Simulation summary

YPd5Ag4 [Cmmm] by r²SCAN → theoretical density 10.43 g/cc, signed distance to the hull of all other phases (positive above) 14 meV/atom, E_coh 3.99 eV atom⁻¹, DOS(EF) 0.26 per eV per atom
Hf2 N3 Sr1 [No. 164] by r²SCAN → theoretical density 10.15 g/cc, signed distance to the hull of all other phases (positive above) -6 meV/atom, E_coh 6.54 eV atom⁻¹, DOS(EF) 0.20 per eV per atom
Mg₁₁Al₂O₂(NH)₂(CN₂)₉Cl₂ [No. 164] by r2SCAN+rVV10 → theoretical density 2.53 g/cc, signed distance to the hull of all other phases (positive above) 35 meV/atom, E_coh 5.35 eV atom⁻¹
Cu3Au2 [I4/mmm] by optB86b-vdW → theoretical density 13.79 g/cc, signed distance to the hull of all other phases (positive above) 21 meV/atom, DOS(EF) 0.30 per eV per atom